Calculated properties

## OH-terminated α-cristobalite SiO2(101) with 4.9 OH nm⁻² as single silanols, reaction O-H* + SiH3Cl → O-SiH3* + HCl (first ligand exchange), lateral cell size 1.63 nm²
transition-state theory on HSE06-D3(BJ)//r2SCAN+rVV10 results
remark: r2SCAN+rVV10 missed its lab check on barriers
log10 of the first-order rate constant in s⁻¹ for barrier crossing from the adsorbed state at 300 °C: 4.3
log10 of the first-order rate constant in s⁻¹ for barrier crossing from the adsorbed state at 400 °C: 5.4